Computed values

InGaZnO4 with an amorphous structure, O atom (bonded to 1 In, 1 Ga and 1 Zn; 3.78 Å from the defect) at interstitial H (charge +1; as a hydroxyl; nearest metals Ga at 2.5 Å, Zn at 2.6 Å, Zn at 2.7 Å, In at 2.7 Å and Zn at 3.1 Å); r²SCAN (remark: not checked against measurements; a learned potential made the glass; without the cell's charged background, about 0.2 eV higher per unit of positive charge; with the core hole its sign may differ); O 1s binding energy shift in the initial-state approximation, relative to the O mean in the pristine film -0.01 eV; initial-state chemical shift of the O 1s XPS binding energy from the same atom's defect-free value 0.18 eV